Calculated properties

| formula | symmetry | case | method | result |
|---|---|---|---|---|
| LuB2C | Pbam | (010) surface, 13.5 Å film | DFT-r2SCAN | surface energy per unit area 3.0 J m-2 |
| monoclinic Sc₂Zr₂Fe₂SiGe₃ | Cm | - | r2SCAN+rVV10 | density of states N(E) averaged over approximately E_F ± 0.4 eV 0.633 states/eV per atom; alloy formation enthalpy from the C2/m parent compounds ScZrFeGe₂ and ScZrFeSi₂ -19.52 meV per atom |
| rhombohedral CoPt₃Ni₃ | R3m | - | DFT (LDA) | total magnetic moment per atom 0.6 μB per atom |
| monoclinic AlIn₈As₉ | Cm | intermediate defect pair | HISS | calculated largest energy gap near the Fermi level 0.974 eV; calculated highest occupied to lowest unoccupied eigenvalue gap 0.974 eV |